Calculated properties

| crystal | space group | method | logarithmic average phonon frequency ω_log [meV] | London magnetic penetration depth of the defect-free crystal [nm] | ξ_clean [nm] | superconducting gap variation over the Fermi surface [%] | λ⟨ω²⟩ [meV²] |
|---|---|---|---|---|---|---|---|
| Nd-Cu-Be compound NdCu4Be | P-6m2 | PBEsol | 13.1 | 48 | 250 | 49 | 215 |